Task: estimate the r²SCAN+rVV10, quasi-harmonic to first order result for K6ZnBi5 [Pmmn].
Answer: isochoric temperature derivative of pressure at 300 K from r2SCAN 1.22 MPa/K, mode-averaged Grüneisen parameter at 300 K calculated with the r²SCAN functional 1.19 and average linear CTE at 300 K (r2SCAN) 26.3 ppm/°C